Simulation summary

With DFT (r2SCAN), we obtain for W at the Cu(111)/TiN(111) coincidence interface with N-terminated TiN (1 solute per 0.66 nm², 4:3 surface unit cell match, twist angle 30°, TiN strain -2.4% and -2.4%) (remark: not checked against measurements; an idealized interface, with no sites tried inside the TiN; the two sides sheared, so it depends on the coverage) a free-surface segregation energy from a substitutional site in bulk Cu (negative if bound) (solute on the TiN fracture surface) of -2.72 eV.

Calculations on indium in fcc copper at the (111)/(-1-15)[1-10] asymmetric tilt boundary (Σ = 9) (one solute per 1.00 nm² of boundary area) with DFT (r2SCAN) (remark: not checked against measurements) yield a free-surface segregation energy from a substitutional site in bulk Cu (negative if bound) (solute left where the cleavage finds it) of -1.23 eV.